Simulation summary

PdAg7 (space group Fm-3m) by r2SCAN, with independent particles => extinction coefficient k of the film at 365 nm 1.86, real part of the film's complex refractive index at 365 nm 1.22
L12 Ni3Pt (space group Pm-3m) by r2SCAN, with independent particles => extinction coefficient k of the film at 365 nm 3.05, real part of the film's complex refractive index at 365 nm 1.41
Ta2Al4C5 (space group R-3m) by r2SCAN, with independent particles => extinction coefficient k of the film at 365 nm 1.26, real part of the film's complex refractive index at 365 nm 2.69
hexagonal FeGeHf (space group P-62m, hexagonal) by r2SCAN, with independent particles => extinction coefficient k of the film at 365 nm 2.26, real part of the film's complex refractive index at 365 nm 2.80
triclinic Ca3O25V10 (space group P1, triclinic) by r2SCAN+U with the gap of HSE06, with independent particles => extinction coefficient k of the film at 365 nm 0.37, real part of the film's complex refractive index at 365 nm 2.02
rhombohedral CrFe3O8Zn2 (space group R-3m, rhombohedral) by r2SCAN+U with the gap of HSE06, with independent particles => extinction coefficient k of the film at 365 nm 0.17, real part of the film's complex refractive index at 365 nm 2.44
tetragonal Rh2SnV (space group I4/mmm, tetragonal) by r2SCAN, with independent particles => extinction coefficient k of the film at 365 nm 3.23, real part of the film's complex refractive index at 365 nm 2.86
orthorhombic Ru2Ta (space group Pnma, orthorhombic) by r2SCAN+rVV10, with independent particles => extinction coefficient k of the film at 365 nm 3.58, real part of the film's complex refractive index at 365 nm 3.75
orthorhombic B4Rh5Sr2 (space group Fmmm, orthorhombic) by r2SCAN, with independent particles => extinction coefficient k of the film at 365 nm 2.03, real part of the film's complex refractive index at 365 nm 2.36
tetragonal NTa2Zr (space group P4/nmm, tetragonal) by r2SCAN, with independent particles => extinction coefficient k of the film at 365 nm 2.01, real part of the film's complex refractive index at 365 nm 2.28
VPd3 (space group Pm-3m) by r2SCAN, with independent particles => extinction coefficient k of the film at 365 nm 3.50, real part of the film's complex refractive index at 365 nm 2.42
Li9BaZn3 (space group C2/m) by r2SCAN, with independent particles => extinction coefficient k of the film at 365 nm 2.04, real part of the film's complex refractive index at 365 nm 0.96